Computed values

Compound	Symmetry	Theory	Remark	Result
B2 TiRu	Pm-3m, no. 221	r²SCAN	metallic, and in good metals electrons carry most of the heat	electronic thermal conductivity κ<sub>e</sub> at 300 K estimated using the Wiedemann-Franz law 140 W/m·K; ratio of bulk to shear moduli (K/G) 1.95; longitudinal sound velocity 6.73 km/s; transverse speed of sound 3.72 km/s; average sound velocity 4.14 km/s; Debye characteristic temperature 507 K; minimum lattice thermal conductivity κ<sub>min</sub> 1.3 W/m·K
MgBeB14	Imma	r2SCAN+SOC	-	SOC-induced valence-band spin splitting 0.00 meV; linear spin-splitting coefficient for holes 0.00 eV Å; conduction-band spin splitting Δ<sub>c</sub> 0.00 meV; k-linear conduction-band spin-splitting coefficient 0.00 eV Å
C<sub>10</sub>H<sub>14</sub>AuF<sub>3</sub>N<sub>5</sub>O<sub>2</sub>P	P-1, no. 2	r2SCAN+rVV10	-	Bader volume averaged over Au sites 31.1 Å³; Bader volume averaged over C sites 8.3 Å³; Bader volume averaged over P sites 9.3 Å³; Bader volume averaged over O sites 18.1 Å³; Bader volume averaged over N sites 15.2 Å³; Bader volume averaged over H sites 5.5 Å³
MgPd2Cu	Fm-3m	r²SCAN	-	ε<sub>2</sub> at 0.5 eV excluding the intraband (Drude) term 15; ε<sub>2</sub> at 0.75 eV excluding the intraband (Drude) term 32; ε<sub>2</sub> at 1 eV excluding the intraband (Drude) term 31; ε<sub>2</sub> at 1.25 eV excluding the intraband (Drude) term 28; ε<sub>2</sub> at 1.5 eV excluding the intraband (Drude) term 29; ε<sub>2</sub> at 2 eV excluding the intraband (Drude) term 14